Computed values

DFT-r2SCAN predicts that Ga3NbZr4 (space group I4/mcm, No. 140) has a shear modulus μ of 56 GPa and a tensile modulus of 146 GPa. DFT-r2SCAN gives the V_{N}^{0} defect in Zr3HfN (space group Pmn21, No. 31) a neutral vacancy formation energy E_f for the highest-electronegativity element of 4.32 eV and a vacancy-induced change in total magnetic moment of 0.00 Bohr magnetons. r2SCAN+rVV10 gives Hf3Te4 (space group C2/m, No. 12) a formation energy of -0.9 eV/atom. DFT-r2SCAN predicts that the (1 1 0) facet of rock-salt indium arsenide (space group Fm-3m, No. 225) has a vacuum work function of 4.5 eV. As measured, InAs (F-43m) has a work function of 4.9 eV (single crystal, (110) face, cleaved facet). r2SCAN+rVV10 predicts that the (01-18) surface of Y4CuTe3 (space group R-3m) has a specific surface energy of 0.7 J/m². r2SCAN+U gives NiGe(BO3)2 (space group R-3) a formation energy of -2.2 eV/atom. DFT-r2SCAN gives BiAg3Te3 (space group R-3, No. 148) a r2SCAN-calculated ε_inf of 20.07. DFT-r2SCAN gives a dilute H impurity in Al2Ti5C3 MAX phase an E_sol(H_C) of -0.03 eV, a heat of solution of hydrogen on the carbon sublattice at the solubility limit of 0.87 eV and a volume change per H atom substituting for C of -2.2 Å^3. r2SCAN+rVV10 gives SnZnTl2Te4 (space group I-42m, No. 121) a mass density of 7.26 g/cm³, a formation energy ΔEcp relative to the most competing phases of -3 meV per atom and a cohesive energy (E_coh) of 2.86 eV/atom. DFT-r2SCAN gives Ca7NiSc16Se32 (space group C2/m) a formation energy of -2.0 eV/atom. DFT-r2SCAN gives C15 HfNi2 (space group Fd-3m) a shear modulus μ of 95 GPa and a tensile modulus of 245 GPa. r2SCAN+rVV10 predicts that the (1 0 0) facet of ordered In0.5Al0.5Bi (space group P-4m2, No. 115) has a specific surface energy of 0.5 J/m². DFT-r2SCAN gives the (110) surface of KLa20Ag3S32 (space group I-4) a specific surface energy of 0.6 J/m². revTPSS predicts that YZnGe (space group P63/mmc) has a formation energy of -0.8 eV/atom. the study of adsorption in HSE06+D4 (starting from r2SCAN+rVV10's structures) predicts that the (1 0 0) facet of AgSbTe (space group C2/m, No. 12) has a ΔE_ads of H (HSE06-D4) of 0.74 eV. DFT-HSE06 predicts that CdCuAgSiS4 (space group Pc, No. 7) has a calculated min. direct gap of 2.26 eV. DFT-r2SCAN predicts that the (1 0 0) facet of AlAuTi2 (space group I4/mmm, No. 139) has a vacuum work function of 3.9 eV. the study of doping limits (r2SCAN, against HSE06's band edges) predicts that Cu3AsS4 (space group I-42m, No. 121) has an EC − EF at the n-type doping limit of 0.14 eV and a p-type doping limit above the VBM of -1.17 eV. DD-r2SCANH with spin-orbit coupling gives Na2ZnSnS4 (space group I-4) a calculated energy band gap of 4.0 eV. As measured, Na2ZnSnS4 (I-4) has a band gap of 3.1 eV (tetragonal). r2SCAN+U predicts that Ca3V5O12 (space group R-3c) has a shear modulus μ of 62 GPa and a tensile modulus of 162 GPa. DFT-r2SCAN predicts that Ba3ZnGe2 (space group Pnma) has a net spin moment of 0.0 Bohr magnetons per atom. r2SCAN+rVV10 gives the (2 1 1) facet of germanium ditelluride (GeTe2) (space group I4/mcm, No. 140) (remark: perhaps lowered by a distortion) a specific surface energy of 0.1 J/m². r2SCANh gives Lu7TiTa8O32 (space group C2) a calculated energy band gap of 2.3 eV. HSE06 (on a learned potential's structures, which DFT didn't relax again where its forces were small, with any size correction from that potential's own relaxations, and in HSE06's lattice) predicts that CrY2SbO7 (space group Imma, No. 74) has a HSE06 migration barrier of interstitial Cu along the lowest-energy path of 2.005 eV. DFT-r2SCAN predicts that VNb15Ba24O64 (space group R3m, No. 160) has a formation energy of -3.2 eV/atom. DFT-r2SCAN predicts that the (2 2 1) facet of CsCl-type RhSm has a vacuum work function of 3.0 eV. DFT-r2SCAN predicts that the (1 2 1) facet of Hf5Ge4 (space group Pnma, No. 62) has a vacuum work function of 4.2 eV. RPBE gives RhBaAs (space group P213, No. 198) a RPBE adsorption energy of H of -0.50 eV, a DFT-RPBE CH3 adsorption energy of 0.46 eV and an E_ads(H) − E_ads(CH3) (RPBE) of -0.97 eV. the study of doping limits (r2SCAN+rVV10, against HSE06's band edges) predicts that Mg3HgTe4 (space group I-42m) has a p-type doping limit above the VBM of 0.30 eV and an EC − EF at the n-type doping limit of 0.34 eV. r2SCAN+rVV10 predicts that SrBi2Ta2O9 (space group I4/mmm) has a mass density of 9.04 g/cm³, a formation energy ΔEcp relative to the most competing phases of 16 meV per atom and a cohesive energy (E_coh) of 6.17 eV/atom. Experimentally, SrBi2Ta2O9 (orthorhombic layered perovskite, Cmc21) has a density of 8.785 g/cm³ (theoretical density from lattice constants). DFT-HSE06 predicts that Ca5(BO3)3F (space group Cm) has a calculated energy band gap of 6.0 eV. r2SCAN, against HSE06's band edges predicts that the As_{i} defect in YLa3O6 (space group R-3, No. 148) has a donor ionization energy of 2.45 eV, a defect acceptor level above the valence band edge of 2.94 eV and a trap depth of the deepest defect level, relative to the nearest band edge of 2.51 eV.